Y$_{2}$Ir$_{3}$Zn [No. 166], neutral oxygen at an interstitial site (O$_{\mathrm{i}}$), vs. pure elements, 24 atoms/cell by r2SCAN => E$_{f}$ -1.91 eV
MgCd$_{2}$S$_{2}$Se [No. 8], neutral magnesium self-interstitial (Mg$_{\mathrm{i}}$), vs. pure elements, 36 atoms/cell by r2SCAN => E$_{f}$ 1.21 eV
ordered GeS$_{0.25}$Se$_{0.25}$Te$_{0.5}$ [R3m], neutral Te vacancy (VTe) (site 1 of 2), 32-atom supercell, elemental reference states by r2SCAN+rVV10 (remark: doubtful: it includes the strain energy of another functional's geometry) => E$_{f}$ 2.19 eV
WMo$_{2}$Ru$_{5}$ [No. 42], neutral molybdenum antisite on the tungsten site (MoW), vs. pure elements, 32 atoms/cell by r2SCAN+SOC (remark: doubtful: it includes the strain energy of another functional's geometry) => E$_{f}$ 0.01 eV
Hf$_{2}$Zr$_{2}$Co$_{2}$In$_{5}$ [No. 10], neutral cobalt antisite on the zirconium site (CoZr), vs. pure elements, 33 atoms/cell by r2SCAN (remark: doubtful) => E$_{f}$ 2.27 eV
Hf$_{2}$NbC$_{3}$ [No. 164], neutral hafnium vacancy defect (VHf), vs. pure elements, 24 atoms/cell by PBEsol => E$_{f}$ 8.39 eV
Na2MnSnSe4 [I-4], neutral Na vacancy (site 1 of 2), 32-atom cell, from the pure elements by MACE-MPA-0 (machine-learned potential) => E$_{f}$ 2.02 eV
Y$_{4}$TeSe$_{2}$ [No. 166], neutral yttrium vacancy defect (VY) (6-fold site), vs. pure elements, 28 atoms/cell by r2SCAN+SOC (remark: doubtful: it includes the strain energy of another functional's geometry) => E$_{f}$ 0.91 eV
Ga$_{7}$P$_{3}$As$_{4}$ [No. 44], neutral arsenic vacancy defect (VAs) (site 4 of 4), vs. pure elements, 28 atoms/cell by r2SCAN => E$_{f}$ 3.45 eV
Zr$_{3}$W$_{3}$Al$_{2}$C$_{4}$ [No. 156], neutral tungsten antisite on the zirconium site (WZr) (site 3 of 3), vs. pure elements, 48 atoms/cell by PET-MAD-S 1.6 (machine-learned potential) => E$_{f}$ 3.01 eV
MgCo [No. 227], neutral nitrogen at an interstitial site (N$_{\mathrm{i}}$), supercell of 24 atoms, under magnesium-rich conditions by PBEsol => E$_{f}$ -0.40 eV
Co$_{9}$Se$_{8}$ [No. 139], neutral selenium vacancy defect (VSe) (5-fold site), supercell of 34 atoms, under cobalt-rich conditions by SCAN+rVV10 (remark: doubtful: it includes the strain energy of another functional's geometry) => E$_{f}$ 1.76 eV